Calculated properties

According to hybrid DFT (HSE06), C on As's site next to a vacancy of As in zinc-blende GaAs (F-43m) (charge +1, spin 1/2, about Cs symmetry, nucleus: C with 4 Ga at 1.98 to 2.08 Å, part of the defect, 6.28 Å from the atom with the most spin) (remark: this charge is never the stable one) has an isotropic ¹³C hyperfine coupling constant of 1.20 MHz, a b(¹³C) (where A∥ = a + 2b) of 0.29 MHz and a Voronoi atomic spin population ρ of 0.001 electrons.